Calculated properties

According to RS-DDH, C10H8N2 [P21/c] (+2% uniaxial strain along [001]) has a theoretical lowest direct bandgap of 5.811 eV.

According to HSE06+D3, monoclinic C8H24Ga2N2 [P2_1/c] has a theoretical lowest direct bandgap of 6.472 eV.

According to HSE06, BaGe2As2 [P42mc] has a theoretical lowest direct bandgap of 0.963 eV.

At the LDA level, Ca6Si2NF [Fm-3m] (remark: doubtful: the gap is so narrow that the bands may be crossed or inverted) shows a theoretical lowest direct bandgap of 0.060 eV.